Q: What does optB88-vdW//r2SCAN+rVV10 give for the reaction W(CO)6 → W(CO)5* + CO* at a full inhibitor layer of butanethiol (bound by BuSH → C4H9S* + ½ H2; 5.6 per nm²), less one molecule per cell, on clean (100) surface of TiN (1.78 nm² supercell) (remark: not checked against measurements; an unconfirmed saddle; the reference layer relaxed to a lower form)?
A: The apparent activation energy relative to the separated reactants is 2.28 eV and the ΔE‡ shift of the TS level by the inhibitor (inhibited − uninhibited, best site on each) is 3.14 eV.

Q: What does r2SCAN with semicore states give for an O atom (bonded to 1 In and 3 Zn at 1.90 to 2.20 Å) in amorphous multicomponent oxide with In, Ga and Zn cations in a mole ratio of 2:1:3 (non-defective cell, melt-quench realization 2) (remark: such values missed their lab check; a learned potential made the glass)?
A: The ¹⁷O quadrupolar coupling constant C_Q is -2.63 MHz.

Task: estimate the r2SCAN-D4/SMD//B3LYP-D4 result for Si–O bond scission in aqueous SiF3-OSi(OH)2F, a molecular model of SiO2, by H2O with the aid of H3PO4 (3 added explicit waters, c(etchant) = 1 mol/L, along the associative path) (remark: this method missed its lab check; rough, as its top isn't a saddle).
Answer: ΔG‡ at 25 °C (maximum rise in G from the reactants or any prior minimum) 31.3 kJ/mol and per-bond log10 TST rate (rate in s⁻¹) for 1 M etchant at T = 25 °C 7.3

Task: estimate the LDA result for ZrO2:Bi (Pca2₁, 18.8% cation-site substitution, 4.69% of O sites vacant for charge balance) (relaxed lattice parameters and positions (zero stress), one Zr26Bi6O61 SQS, no configurational averaging) (remark: not checked against measurements; a more distorted form of the stress-free polar phase is lower; uncertain, as one strain is very soft).
Answer: Hill average of the bulk modulus, K_H 173 GPa and VRH shear modulus 74 GPa

Q: What does r2SCAN+rVV10 give for the reaction O-H* + Ga(NMe2)3 → O-Ga(NMe2)2* + HNMe2 (first ligand exchange) on hydroxylated wurtzite ZnO(0001) surface with a bridging OH density of 5.6 nm⁻² (1.08 nm² surface cell) (remark: this method missed its lab check on barriers; a higher saddle may lie on the way; the polar slab has an unscreened field)?
A: The forward reaction barrier from the adsorbed state is 0.68 eV, the TS energy vs. separated reactants is -1.97 eV, the ΔE‡_rev (adsorbed products) is 1.12 eV and the energetic span δE, max(E_j − E_i) with state j after state i, desorption included is 0.87 eV.

Task: estimate the r²SCAN result for a Si dangling bond (backed by three Si, a centre of the Pb family) near the interface of SiO2 on Si(001) (model 2) (1.1 Å into the Si from interface 1) (remark: one site in one model; one charge is only metastable; the same calculation in HSE06 failed its lab check).
Answer: thermodynamic transition level ε(+1/0) relative to the Si valence band maximum -0.27 eV

Q: What does rev-vdW-DF2 give for the splitting of an adsorbed C2H6 molecule into 2 CH3 adspecies on Mo(111) (remark: not checked against measurements)?
A: The reaction energy at infinite separation of the adsorbed species is -0.37 eV.

Q: What does ωB97M-V//ωB97X-D3(BJ) give for the dissociation of Ga(NCO)⁻ into Ga⁻ and NCO in the gas phase (remark: not checked against measurements; an atom's spin-orbit lowering may be too small)?
A: The ΔE of dissociation at 0 K is 4.71 eV.

Q: What does r2SCAN with semicore states give for an In atom (bonded to 5 O at 2.07 to 2.16 Å) in amorphous multicomponent oxide with In, Ga and Zn cations in a mole ratio of 3:1:1 (non-defective cell, melt-quench realization 2) (remark: such values missed their lab check, which had only other elements; a learned potential made the glass)?
A: The ¹¹⁵In C_Q is 336 MHz.

Task: estimate the LAK on r2SCAN geometries result for an In atom (bonded to 6 O; to 5 O without the defect; 2.90 Å from the defect) at interstitial H (charge -1; as a hydroxyl; nearest metals In at 2.7 Å, In at 2.9 Å, In at 2.9 Å, In at 3.0 Å and In at 3.2 Å) in amorphous In2O3 (remark: such values missed their lab check, which had only other elements; a learned potential made the glass; the structure isn't a minimum in HSE06; it may ionize in a larger cell; metals trap two of the electrons, and in HSE06 such forms are almost never as stable as charge +1; includes a lasting rearrangement of the glass).
Answer: ¹¹⁵In C_Q -166 MHz

Task: estimate the PBEsol ΔSCF on r2SCAN+rVV10 geometries result for a C atom (in C2H6GaO; bonded to 3 H and C) of the adsorbed product of the step O-GaEt2* + H2O → O-GaEt(OH)* + C2H6 (earlier: GaEt3 binds at O-H and loses Et as C2H6) on amorphous InGaZnO4 with 6.9 OH per nm² (coverage 0.86 per nm²) (remark: its lab check passed, but had no case like this; one small patch, and a learned potential made the glass; the surface is metastable, as it has a lower form; the product may have lower forms).
Answer: BE(C 1s) relative to E_vac of the surface prior to adsorption (single-line experimental calibration) 290.06 eV

Task: estimate the r2SCAN+rVV10 result for CF4 adsorbed on Si0.5Ge0.5(100), with OH on each dimer's Si and H on its Ge, on alternate sides of the row (coverage 0.82 per nm², intact) (remark: not checked against measurements; one random arrangement of the alloy).
Answer: E_slab+ads − E_slab − E_ads,free -0.25 eV

Q: What does r²SCAN give for Al (aluminum) (#225) (pure shear stress on the (110) plane in the [1-10] direction)?
A: The ρv² of the slowest elastic wave under 14% shear strain is 20.0 GPa and the ρv² of the slowest elastic wave under 17.5% shear strain is 12.7 GPa.

Task: estimate the r2SCAN+rVV10 result for rearranged bare β-Ga2O3(010) after 2-for-1 replacement of oxygen by bromine (5.1 O replaced per nm²) (1.37 nm² surface cell) (remark: a rebuilt layer, which a real surface needn't reach).
Answer: E_VBM − E_vac for the upper half of the slab -7.34 eV and lowest unoccupied eigenvalue of the upper half of the slab, aligned to the vacuum level -4.33 eV

Q: What does PBE0-D3(BJ)//ωB97X-D3(BJ) give for the gas-phase ion-pair formation e⁻ + GeH2(NHMe2) → GeH2⁻ + HNMe2⁺ + e⁻ (remark: not checked against measurements)?
A: The thermodynamic threshold energy at 0 K is 8.13 eV.

Q: What does r2SCAN+rVV10//rev-vdW-DF2 give for cyclo[CH2CH2CH2CH2CHCH] adsorbed on Al-terminated Al3Ti(110) (remark: the same calculation in rev-vdW-DF2 missed its lab check on binding energies)?
A: The Gibbs adsorption energy within the harmonic approximation at 200 °C and 10 Pa is 0.60 eV, the Gibbs adsorption energy within the harmonic approximation at 300 °C and 10 Pa is 0.84 eV and the Gibbs adsorption energy within the harmonic approximation at 400 °C and 10 Pa is 1.07 eV.

Task: estimate the r2SCAN+rVV10 result for a surface Si atom (bonded to 4 Si; 0.8 Å below the surface's top heavy atom; one of 9 alike) of Si(111):H with a single H on every topmost Si atom.
Answer: silicon–silicon bond length 2.35 angstrom

Task: estimate the transition-state theory on rev-vdW-DF2//r2SCAN+rVV10 result for the reaction O-[C2H6ClSi]* + MoO2Cl2 → O-MoOCl2(O[C2H6ClSi])* at a full inhibitor layer of dichlorodimethylsilane (bound by SiMe2Cl2 + H* → SiC2H6Cl* + HCl; 3.6 per nm²), less one molecule per cell, on amorphous Al2O3 with 7.2 OH per nm² (1.11 nm² cell, gas at 10 Pa) (remark: not checked against measurements; one patch of a glass that a learned potential made; the slab has a lower form; with estimated vibrations).
Answer: Arrhenius activation energy E_a with the adsorbed state as initial state, T = 400 °C 0.88 eV, base-10 logarithm of the unimolecular rate constant from the adsorbed state in s⁻¹ at 400 °C 4.8, log10 of the back-reaction rate constant in s⁻¹ at 400 °C 3.5 and log10 of forward reaction events per site per second at 400 °C, disregarding the reverse reaction -4.5

Q: What does r²SCAN give for a Ga atom (bonded to 4 O; 3.13 Å from the defect) at an O vacancy holding one H (charge +1; as H on metal; the missing O was bonded to 2 In and 2 Zn; nearest metals Zn at 1.8 Å, In at 2.1 Å, In at 2.5 Å, Zn at 2.6 Å and In at 3.1 Å) in amorphous In-Ga-Zn oxide (In:Ga:Zn = 3:1:2) (remark: not checked against measurements; a learned potential made the glass; without the cell's charged background, about 0.2 eV higher per unit of positive charge; with the core hole its sign may differ)?
A: The initial-state Ga 1s core-level binding energy shift relative to the Ga average in the defect-free film is -0.13 eV and the change in the atom's initial-state Ga 1s binding energy on introducing the defect is -0.10 eV.

Q: What does r2SCAN+rVV10 give for the reaction Hf* + 4 F* + 2 HCl(g) → Hf vacancy + HfF2Cl2(g) + 2 HF(g) at a top Hf atom (originally bonded to 6 F) on HfF4(100) (1.52 nm² cell) (remark: this method missed its lab check on which materials etch)?
A: The total reaction energy per atom removed is 4.01 eV.

Task: estimate the GGA-PBEsol result for the (1 0 0) facet of Co (cobalt) (#225) (outermost Co atom of a relaxed 1×1 slab, thickness 15.6 Å, interlayer spacing 1.73 Å at the cleavage plane).
Answer: vertical shift from the bulk lattice site (positive towards the vacuum) -0.05 angstrom, in-plane displacement from the bulk position 0.00 angstrom, net Bader charge 0.00 e, nearest-neighbor Co-Co distance 2.405 angstrom and local magnetic moment 1.84 μB

Q: What does dielectric-dependent range-separated hybrid r2SCAN give for Mo monovacancy in a freestanding 2H-phase MoSe2 monolayer (remark: such values missed their lab check)?
A: The donor level (1+/0) above E_v is 0.45 eV, the donor level (1+/0) below E_c is 1.98 eV, the (+1/0) charge transition level relative to the vacuum level is -5.53 eV, the acceptor level (0/1−) above E_v is 1.26 eV, the acceptor level (0/1−) below E_c is 1.18 eV and the (0/-1) charge transition level relative to the vacuum level is -4.73 eV.

Q: What does LAK on r2SCAN geometries give for an O atom (bonded to 4 Ga at 1.92 to 2.28 Å) in amorphous In-Ga mixed oxide with a molar In-to-Ga ratio of 1:5 (non-defective cell, melt-quench realization 2) (remark: such values missed their lab check; a learned potential made the glass; the sign means little, as η is near 1)?
A: The ¹⁷O quadrupolar coupling constant C_Q is 1.57 MHz.

Q: What does ωB97M-V/SMD//B3LYP-D4 with no outer waters give for the aqueous complexation of [Zr(OH)2(H2O)6]²⁺ by C3H4O4 yielding [Zr(C3H3O4)(OH)(H2O)5]²⁺ + 2 H2O (ligand, in any protonation state: malonate) (remark: not checked against measurements, and ωB97M-V/SMD's mean absolute error on binding constants is 8.1 log units)?
A: The common logarithm of the reaction equilibrium constant at 25 °C is 4.4 and the standard Gibbs free energy of reaction at 25 °C is -25.3 kJ/mol.

Q: What does r2SCAN with HSE06 band edges give for Mn at an interstitial site in m-hafnium oxide (remark: a lower state may be missing; the carriers may be the host's own; a charge may not be stable)?
A: The most positive stable charge state is 4 e.

Q: What does harmonic transition-state theory on optB88-vdW//rev-vdW-DF2 give for the reaction SiClN(CH3)2(a) → SiN(CH3)2(a) + Cl(a) on δ-Ni2Si(100), Ni termination, b < a < c axis convention (remark: the same calculation in rev-vdW-DF2 missed its lab check on barriers)?
A: The log10 k_f(200 °C) in s⁻¹ is 9.7, the log10 k_f(300 °C) in s⁻¹ is 10.4, the log10 k_f(400 °C) in s⁻¹ is 10.9 and the log10 of the reverse rate coefficient in s⁻¹ per surface site at 300 °C, for unit coverages of the reacting species is 10.3.

Q: What does r2SCAN ΔSCF on r2SCAN+rVV10 geometries give for an Al atom (bonded to 2 C and Cl) of gaseous chlorodiethylaluminium (AlEt2Cl) (isolated molecule) (remark: its lab check passed, but lacked some of these elements)?
A: The Al 2p3/2 binding energy shift relative to Al bonded to 3 Cl in gas-phase AlCl3 is -2.54 eV, the ΔBE_initial(Al 2p3/2) vs. Al bonded to 3 Cl in AlCl3(g) is -2.43 eV and the Al 2p3/2 final-state shift (screening part only) vs. Al bonded to 3 Cl in AlCl3(g) is -0.11 eV.

Task: estimate the r2SCAN ΔSCF on r2SCAN+rVV10 geometries result for an N atom (in C2H6NSi; bonded to 2 C and Si; accepting an H bond from O) of the adsorbed product of the step O-SiH(NMe2)2* → O-SiH(NMeCH2)* + HNMe2 (earlier: SiH(NMe2)3 binds at O-H and loses NMe2 as HNMe2) on a-SiO2 (4.1 OH/nm²) (adsorbed at an areal density of 0.69/nm²) (remark: not checked against measurements; one small patch, and a learned potential made the glass; the surface is metastable, as it has a lower form; the product may have lower forms).
Answer: E_B(N 1s) − E_B(N 1s, N bonded to 2 C and Si in gas-phase SiH(NMe2)3) 0.84 eV, initial-state N 1s binding-energy shift vs. N bound to 2 C and Si in gas-phase tris(dimethylamino)silane (TDMAS) 1.60 eV and final-state (screening) part of the N 1s shift (relative to N bonded to 2 C and Si in gaseous SiH(NMe2)3) -0.76 eV

Task: estimate the HSE06 on r2SCAN+rVV10 geometries result for zinc blende Al0.67Sc0.33N with Ti on 12.5% of the cation sites and compensating vacancies on 4.17% of the cation sites (stress-free, one quasi-random Al24Sc16Ti6N48 cell) (remark: not checked against measurements).
Answer: energy relative to the wurtzite phase 151.0 meV per formula unit

Q: What does r2SCAN+rVV10 give for a free-standing (001) slab of antipolar orthorhombic (Pbca) Hf0.5Zr0.5O2 with 8 cation layers (indexing cell: 10.0 × 5.2 × 5.1 Å, cation order: alternating Hf/Zr planes, adsorbates: none) (remark: not checked against measurements)?
A: The mean cation q_Bader (cation layer 1 from the surface, two-face average) is 2.58 e, the mean cation q_Bader (cation layer 2 from the surface, two-face average) is 2.66 e, the mean cation q_Bader (cation layer 3 from the surface, two-face average) is 2.67 e and the mean cation q_Bader (cation layer 4 from the surface, two-face average) is 2.67 e.

Task: estimate the LAK result for LiCo6Ge6 (#191) (r²SCAN geometry).
Answer: average carrier speed at the Fermi level 4.93 ×10⁵ m/s

Q: What does ωB97X-D3(BJ) give for gaseous ScMe2 (name: dimethylscandium)?
A: The vibrational zero-point energy is 1.810 eV.